First-principles data

Q: What does PBEsol give for NbV2Si6 in No. 21 (at 4 GPa)?
A: The longest V bond length in the first coordination shell is 2.700 Å and the volumetric change is -2.061 %.

Q: What does r2SCAN give for TaVO5 in No. 62?
A: The longest V bond length in the first coordination shell is 1.727 Å.

Task: estimate the PBE result for Ta3VO10 in No. 6 (+2% biaxial strain in the (001) plane).
Answer: longest V bond length in the first coordination shell 1.761 Å and (001) out-of-plane strain -1.597 %

Q: What does r2SCAN give for Zr2TiVSi4 in No. 25 (at 12 GPa)?
A: The longest V bond length in the first coordination shell is 2.503 Å and the volumetric change is -7.539 %.

Task: estimate the PBE result for ScVSi2 in Pmma (at 7.5 GPa).
Answer: longest V bond length in the first coordination shell 2.575 Å and volumetric change -5.626 %

Q: What does PBEsol give for Rb2VPAs in No. 71 (at 1.5 GPa)?
A: The longest V bond length in the first coordination shell is 2.422 Å and the volumetric change is -5.173 %.

Q: What does PBEsol give for V3Se4 in No. 12 (+1% biaxial strain in the (001) plane)?
A: The longest V bond length in the first coordination shell is 2.799 Å and the (001) out-of-plane strain is -0.489 %.

Q: What does PBE give for VRuO4 in No. 65 (-1.2% uniaxial strain along [001])?
A: The longest V bond length in the first coordination shell is 1.910 Å and the ⟨ε_⊥⟩ is 0.359 %.

Task: estimate the r2SCAN result for TiVN2 in No. 25 (-1% biaxial strain in the (010) plane).
Answer: longest V bond length in the first coordination shell 2.090 Å and (010) out-of-plane strain 0.564 %

Task: estimate the r2SCAN result for Ta2NbVO10 in Pm (-0.8% biaxial strain in the (001) plane).
Answer: longest V bond length in the first coordination shell 2.048 Å and (001) out-of-plane strain 0.685 %

Q: What does PBEsol give for HfVRe in No. 74 (-1% uniaxial strain along [100])?
A: The longest V bond length in the first coordination shell is 2.584 Å and the ⟨ε_⊥⟩ is 0.322 %.

Task: estimate the PBEsol result for HfVO4 in No. 65 (+1.5% uniaxial strain along [001]).
Answer: longest V bond length in the first coordination shell 1.975 Å and ⟨ε_⊥⟩ -0.556 %

Q: What does PBEsol give for VMoCo2Si2 in No. 31?
A: The longest V bond length in the first coordination shell is 3.188 Å.

Task: estimate the PBEsol result for CoVO4 in No. 65 (-1% biaxial strain in the (010) plane).
Answer: longest V bond length in the first coordination shell 1.876 Å and (010) out-of-plane strain 0.427 %

Task: estimate the PBE result for TiVO4 in No. 8 (-1.2% biaxial strain in the (010) plane).
Answer: longest V bond length in the first coordination shell 2.091 Å and (010) out-of-plane strain 0.937 %

Task: estimate the r2SCAN result for MoPt2-type VPt2 in No. 71 (+2.4% biaxial strain in the (100) plane).
Answer: longest V bond length in the first coordination shell 2.924 Å and (100) out-of-plane strain -1.290 %

Q: What does PBEsol give for Nb2TiVSi4 in No. 25 (+1.2% uniaxial strain along [100])?
A: The longest V bond length in the first coordination shell is 2.851 Å and the ⟨ε_⊥⟩ is -0.586 %.

Task: estimate the PBE+D3(BJ) result for VSnSe4 in No. 10 (+1.2% uniaxial strain along [001]).
Answer: longest V bond length in the first coordination shell 2.522 Å and ⟨ε_⊥⟩ -0.415 %

Task: estimate the PBE result for MnVO4 in Cmmm (-1% biaxial strain in the (001) plane).
Answer: longest V bond length in the first coordination shell 1.914 Å and (001) out-of-plane strain 0.831 %

Q: What does PBE give for VWO5 in No. 25 (+3% biaxial strain in the (001) plane)?
A: The longest V bond length in the first coordination shell is 1.800 Å and the (001) out-of-plane strain is -0.717 %.

Q: What does PBEsol give for vanadium(II) selenide (VSe) in No. 63?
A: The longest V bond length in the first coordination shell is 2.568 Å.

Q: What does PBE give for beta-manganese(II) pyrovanadate (-1.2% uniaxial strain along [010])?
A: The longest V bond length in the first coordination shell is 1.805 Å and the ⟨ε_⊥⟩ is 0.396 %.

Q: What does PBEsol give for NbTaV2Si4 in No. 47 (at 16 GPa)?
A: The longest V bond length in the first coordination shell is 2.878 Å and the volumetric change is -7.396 %.

Q: What does PBE give for TaNbV2N4 in No. 6 (+1.5% uniaxial strain along [100])?
A: The longest V bond length in the first coordination shell is 2.268 Å and the ⟨ε_⊥⟩ is -0.328 %.